DFT results

Co substituting for Si at the (101) twin boundary in C54 TiSi2, substituting for Si 2.0 Å from the boundary plane, one solute atom per 0.80 nm², with a the shortest axis and c the longest by r²SCAN (remark: not checked against measurements) → E_seg vs. substitutional solute in bulk TiSi₂ (E_seg < 0: segregation favored) -0.69 eV
Si→Sb substitution at the coincident-site-lattice interface of C54 TiSi₂(001) and two-layer graphene, one solute atom per 0.59 nm², matched at 1:4 surface cells, rotated by 0.1°, graphene strained by -2.8% and -3.4%, with a the shortest axis and c the longest by rev-vdW-DF2 (remark: not checked against measurements; an idealized interface, with no sites tried inside the graphene) → min E_seg vs. substitutional solute in bulk TiSi₂ (E_seg < 0: segregation favored) -1.34 eV